Calculated properties

- BaEu2Ti2O7 [I4/mmm]: r²SCAN shifted to the HSE06 gap static refractive index n(0) 3.60, electronic contribution to the dielectric constant 13.0, n at 589 nm 1.45, Δn (long-wavelength limit) 0.629, birefringence at 589 nm 0.581, direct absorption onset at α = 1 μm⁻¹ 0.78 eV
- CeBr3F [Pmma]: r²SCAN+rVV10 shifted to the HSE06 gap static refractive index n(0) 2.45, electronic contribution to the dielectric constant 6.00, n at 589 nm 3.09, Δn (long-wavelength limit) 0.405, birefringence at 589 nm 1.120, direct absorption onset at α = 1 μm⁻¹ 1.64 eV
- Ni₅(Se₂O₅)₂(HSeO₃)₂Cl₄ [C2/c]: r²SCAN+U shifted to the HSE06 gap static refractive index n(0) 1.84, electronic contribution to the dielectric constant 3.38, n at 589 nm 1.88, Δn (long-wavelength limit) 0.103, birefringence at 589 nm 0.114, V_d 30
- Sr₄ZnRe₂O₁₂ [R3̄m]: r²SCAN shifted to the HSE06 gap static refractive index n(0) 2.26, electronic contribution to the dielectric constant 5.12, n at 589 nm 2.38, Δn (long-wavelength limit) 0.039, birefringence at 589 nm 0.047, V_d 13
- FeGe₄P₄ [P1]: r²SCAN shifted to the HSE06 gap static refractive index n(0) 3.78, electronic contribution to the dielectric constant 14.3, n at 589 nm 4.55, Δn (long-wavelength limit) 0.207, birefringence at 589 nm 0.354, direct absorption onset at α = 1 μm⁻¹ 1.96 eV
- PtAsP [P213]: r²SCAN shifted to the HSE06 gap static refractive index n(0) 4.25, electronic contribution to the dielectric constant 18.1, n at 589 nm 5.37, direct absorption onset at α = 1 μm⁻¹ 1.79 eV, computed E_onset − E_g 0.67 eV, direct absorption onset at α = 10 μm⁻¹ 1.94 eV
- La₆CoSn₂S₁₄ [P3]: r²SCAN shifted to the HSE06 gap static refractive index n(0) 2.39, electronic contribution to the dielectric constant 5.69, n at 589 nm 2.48, Δn (long-wavelength limit) 0.010, birefringence at 589 nm 0.008, V_d 20
- C₇H₁₈Br₂N₄OPdS [P1̄]: r²SCAN+rVV10 shifted to the HSE06 gap static refractive index n(0) 1.80, electronic contribution to the dielectric constant 3.24, n at 589 nm 1.84, Δn (long-wavelength limit) 0.242, birefringence at 589 nm 0.276, V_d 26
- LaAlMoO₆ [P312]: r²SCAN shifted to the HSE06 gap static refractive index n(0) 2.15, electronic contribution to the dielectric constant 4.61, n at 589 nm 2.23, Δn (long-wavelength limit) 0.019, birefringence at 589 nm 0.016, V_d 19
- Ca₃UP₄ [P2/c]: r²SCAN shifted to the HSE06 gap static refractive index n(0) 3.26, electronic contribution to the dielectric constant 10.6, n at 589 nm 4.02, Δn (long-wavelength limit) 0.258, birefringence at 589 nm 1.283, direct absorption onset at α = 1 μm⁻¹ 1.70 eV
- GaCl₃ [C2/m]: r²SCAN+rVV10 shifted to the HSE06 gap static refractive index n(0) 1.70, electronic contribution to the dielectric constant 2.88, n at 589 nm 1.72, Δn (long-wavelength limit) 0.073, birefringence at 589 nm 0.078, V_d 40
- Sc₆RhO₁₂ [R3̄]: r²SCAN shifted to the HSE06 gap static refractive index n(0) 2.72, electronic contribution to the dielectric constant 7.42, n at 589 nm 2.43, Δn (long-wavelength limit) 0.063, birefringence at 589 nm 0.775, direct absorption onset at α = 1 μm⁻¹ 1.49 eV
- PbCrPuO₆ [P3̄1c]: r²SCAN shifted to the HSE06 gap static refractive index n(0) 2.69, electronic contribution to the dielectric constant 7.23, n at 589 nm 2.86, Δn (long-wavelength limit) 0.380, birefringence at 589 nm 0.571, direct absorption onset at α = 1 μm⁻¹ 1.79 eV
- SrCa2PbSe4 [P2/m]: r²SCAN shifted to the HSE06 gap + SOC static refractive index n(0) 2.56, electronic contribution to the dielectric constant 6.58, n at 589 nm 2.82, Δn (long-wavelength limit) 0.042, birefringence at 589 nm 0.068, direct absorption onset at α = 1 μm⁻¹ 2.55 eV
- Rb₂Sc₂SnS₆ [C2/m]: r²SCAN+rVV10 shifted to the HSE06 gap static refractive index n(0) 2.29, electronic contribution to the dielectric constant 5.26, n at 589 nm 2.48, Δn (long-wavelength limit) 0.200, birefringence at 589 nm 0.323, direct absorption onset at α = 1 μm⁻¹ 2.67 eV
- trigonal Fe₃B₇O₁₃I boracite: r²SCAN+U shifted to the HSE06 gap static refractive index n(0) 1.85, electronic contribution to the dielectric constant 3.42, n at 589 nm 1.88, Δn (long-wavelength limit) 0.002, birefringence at 589 nm 0.002, V_d 40 [experiment: Fe3B7O13I (boracite): size of the birefringence = 0.002 (single crystal, 298 K, switchable, sign reverses on 180° ferroelectric switching, light along polar axis)]
- Cu₂Fe₂Ge₄O₁₃ [P2₁/m]: r²SCAN+U shifted to the HSE06 gap static refractive index n(0) 1.89, electronic contribution to the dielectric constant 3.56, n at 589 nm 1.93, Δn (long-wavelength limit) 0.107, birefringence at 589 nm 0.128, V_d 26
- KNa₂BiCl₆ [R3]: r²SCAN+rVV10 shifted to the HSE06 gap static refractive index n(0) 1.78, electronic contribution to the dielectric constant 3.16, n at 589 nm 1.82, Δn (long-wavelength limit) 0.012, birefringence at 589 nm 0.013, V_d 24
- K₂PbNpCl₈ [P2/m]: r²SCAN+rVV10 shifted to the HSE06 gap static refractive index n(0) 1.88, electronic contribution to the dielectric constant 3.55, n at 589 nm 1.97, Δn (long-wavelength limit) 0.057, birefringence at 589 nm 0.099, direct absorption onset at α = 1 μm⁻¹ 2.46 eV
- FrTbO₂ [P6₃/mmc]: r²SCAN shifted to the HSE06 gap static refractive index n(0) 1.98, electronic contribution to the dielectric constant 3.92, n at 589 nm 2.02, Δn (long-wavelength limit) 0.071, birefringence at 589 nm 0.071, V_d 35
- Mg₅CrS₆ [C2/m]: r²SCAN shifted to the HSE06 gap static refractive index n(0) 2.22, electronic contribution to the dielectric constant 4.92, n at 589 nm 2.33, Δn (long-wavelength limit) 0.012, birefringence at 589 nm 0.048, direct absorption onset at α = 1 μm⁻¹ 2.20 eV
- Bi₂NpO₆ [Pnnm]: r²SCAN shifted to the HSE06 gap static refractive index n(0) 2.19, electronic contribution to the dielectric constant 4.79, n at 589 nm 2.27, Δn (long-wavelength limit) 0.158, birefringence at 589 nm 0.163, V_d 18
- Cs2PrNpO6 [Fm-3m]: r²SCAN shifted to the HSE06 gap (remark: 4f levels left out) static refractive index n(0) 2.07, electronic contribution to the dielectric constant 4.29, n at 589 nm 2.15, V_d 18, direct absorption onset at α = 1 μm⁻¹ 3.91 eV, computed E_onset − E_g 0.87 eV
- C₉H₂₃N₃Si [P1̄]: r²SCAN+rVV10 shifted to the HSE06 gap static refractive index n(0) 1.60, electronic contribution to the dielectric constant 2.57, n at 589 nm 1.62, Δn (long-wavelength limit) 0.014, birefringence at 589 nm 0.018, V_d 53